Computed values

Within BLYP, MnFeRuNi5 (space group Pmm2) (remark: doubtful: it includes the strain energy of another functional's geometry) is found to have a formation energy from the elements of 0.03 eV/atom.